Computed values

When an O atom (bonded to 3 Ga; 2.42 Å from the defect) at an O vacancy holding one H (charge -1; as H on metal; the missing O was bonded to 1 In, 2 Ga and 1 Zn; nearest metals Ga at 2.0 Å, Zn at 2.0 Å, Ga at 2.2 Å, In at 2.4 Å and Zn at 3.3 Å) in amorphous InGaZnO₄ (a-InGaZnO₄) is calculated with HSE06 on r2SCAN geometries (remark: such values missed their lab check; a learned potential made the glass; it may ionize in a larger cell; metals trap two of the electrons, and in HSE06 such forms are almost never as stable as charge +1), the quadrupole coupling C_Q of ¹⁷O is 5.33 MHz.